Calculated properties

At the r²SCAN+rVV10 level, the band of the Si-O stretch of OH bonded to Hf and Si (mixed with the torsion of OH bonded to Si; 2 modes per cell) at the reacting site before the step Hf-O-H* + ZrCl4 → Hf-O-ZrCl3* + HCl (earlier: HfCl4 binds at O-H and loses Cl as HCl, then H2O replaces the grafted group's Cl with OH, releasing HCl (three times)) on low-cristobalite SiO2(101) (single-silanol coverage: 4.9 nm⁻²) (1.6 nm² surface cell) shows an average interatomic distance in the bonds that stretch of 1.668 Å, a Cartesian interatomic force constant along the bond of 19.9 eV/Å² and a proportion of the band due to the named motion of 47 %.
At the r²SCAN+rVV10 level, the band of the C-C stretch of CH3 bonded to C (2 modes per cell) at the reacting site after the step ZnEt2 → ZnEt* + Et* on Ru(0001)-(2×2)-O (hcp hollow, 1/4 ML) (1.0 nm² surface cell) (remark: the product may have lower forms) shows an average interatomic distance in the bonds that stretch of 1.521 Å and a Cartesian interatomic force constant along the bond of 18.4 eV/Å².